Calculated properties

aqueous cleavage of the Si-O bond of Si(OH)3-OH by acetic acid, with 3 extra explicit water molecules and 1 M etchant, via an associative route by ωB97M-V/C-PCM//B3LYP-D4 (remark: this method missed its lab check) → G(reactant complex) − G(separated reactants) at 25 °C 15.6 kJ/mol, ΔG‡(TS1) vs. separated reactants (Si–O formation + H transfer, 25 °C) 68.1 kJ/mol, ΔG(INT1, adduct) at 25 °C relative to separated reactants 52.8 kJ/mol, G(INT2, adduct) − G(separated reactants) at 25 °C 52.5 kJ/mol, ΔG_TS2 relative to the free reactants (Si-O breaking, T = 25 °C) 63.6 kJ/mol, ΔG of the product complex vs. separated reactants (25 °C) 28.2 kJ/mol
gaseous V(NEtMe)2⁺, triplet, cation of: bis(ethylmethylamido)vanadium by PBE0-D3(BJ)//ωB97X-D3(BJ) (remark: the singlet is spin-contaminated, so the true gap is probably about twice this) → S–T gap E_singlet − E_triplet (without ZPVE) 0.46 eV
RuO3/Ru(0001) adsorption system by r2SCAN+rVV10//rev-vdW-DF2 (remark: the same calculation in rev-vdW-DF2 missed its lab check on binding energies) → Gibbs free energy change on adsorption (harmonic) at 200 °C and 10 Pa -4.16 eV, Gibbs free energy change on adsorption (harmonic) at 300 °C and 10 Pa -3.87 eV, Gibbs free energy change on adsorption (harmonic) at 400 °C and 10 Pa -3.59 eV
substitutional nitrogen impurity (N_O) in an amorphous oxide of In and Ga in the atomic ratio 3:1, averaged over sites by HISS (remark: a learned potential made the glass; not checked against measurements, and a related check on crystals missed) → reaction energy for filling the oxygen vacancy with ½N2 (charge state +2 → -1, Fermi level at the CBM, negative if favorable) -0.04 eV
tetragonal YCu2Sn2 [P4/nmm, No. 129], DFT-r2SCAN optimised crystal structure by LAK + Boltzmann transport with a constant mean free path (remark: the same calculation in r2SCAN missed its lab check) → Hall carrier density at 295 K from the absolute value of the average Hall coefficient 2.20 ×10²² cm⁻³, Hall mobility per nm of mean free path at 295 K 1.74 cm2/V·s
gaseous MoCl3I⁺, doublet, cation of: trichloroiodomolybdenum by ωB97X-D3(BJ) → r(Mo-Cl) (center to ligand) 2.158 angstrom, Mo-I internuclear distance 2.467 angstrom, minimum bond angle θ(Cl–Mo–Cl) 107 °, maximum Cl-Mo-Cl angle 115 °, minimum bond angle θ(Cl–Mo–I) 107 °, ∠(Cl–Mo–I)_max 108 °
bare, unpassivated NiSi(010) (space group No. 62, Pnma setting, b shortest), surface Ni atom (bonded to H and 5 Si, and to Si of the adsorbate; 0.2 Å above the adsorbate-free surface's top heavy atom) beside reacted SiH4 (split into SiH3 (on Ni and Si) and H (on Si)), surface coverage 0.89 nm⁻² by r2SCAN on r2SCAN+rVV10 geometries (remark: the thin slab distorts; the surface is metastable, as it has a lower form; other products may be lower) → ground-state QTAIM charge of Ni -0.20 e, Bader charge on core-ionised Ni, counting the hole's positive charge 0.12 e
180° ferroelectric domain wall lying in the (31-40) plane of wurtzite GaN, IDB* structure, kink-kink separation 3.5 cells, kink-mediated wall motion using the existing kinks, ε_biax = +2% (⊥ polar axis) by r2SCAN+rVV10 (remark: not checked against measurements; small changes of the gap are unreliable) → calculated VBM–CBM gap (of a single domain, on the supercell's k-mesh) 2.12 eV, calculated VBM–CBM gap (with the walls, on the supercell's k-mesh) 2.09 eV, ΔE_v (relative to single domain) 0.04 eV, conduction-band edge shift relative to a single domain 0.02 eV
interstitial Cl in the subsurface of Al-terminated Al3Ta(110), Cl: 1.4 at./nm², strongest-binding site 2.15–5 Å deep by rev-vdW-DF2 (remark: metastable, as a structure with a displaced host atom lies over 1 eV lower) → maximum host-atom displacement 0.79 angstrom, host deformation energy 3.30 eV
Al substituting for Hf at the 180° domain wall on (100) in ferroelectric orthorhombic (Pca2_1) HfO2, defect at (0, 0, 0) of the nonpolar prototype cell, charge state -1, one per 51 Å² of a wall that preserves the tetragonal pattern and polar-layer registry by PBEsol on r2SCAN+rVV10 geometries (remark: not checked against measurements; uncorrected for its images' field, which can attract the wall) → magnitude of ΔE between the domains on either side of the wall 0.008 eV
the gas-phase reaction [SnI4]2 → 2 SnI4 by ωB97M(2)//PBE0-D3(BJ) (remark: the dimer is a loose pair) → dissociation enthalpy at 298 K 19.7 kJ/mol
clean 2×1-reconstructed Si(001) surface, band of the bend of SiH bonded to three Si (2 modes per cell) at the reacting site after the step AsH3(g) → AsH2* + H* (at the two atoms of one dimer (bare Si and bare Si)), computational cell 2.4 nm² in area by PBEsol (remark: not checked against measurements; the product may have lower forms) → per-cell infrared absorption intensity for light polarized normal to the surface 0.1 km/mol